Compound & Symmetry & System & Method & Cell volume per atom [A^3/atom] \\
\hline
Hf2VMo2 & R-3m & +1.2% uniaxial strain along [11-20] & PET-OMAD-S (machine-learned potential) & 16.9 \\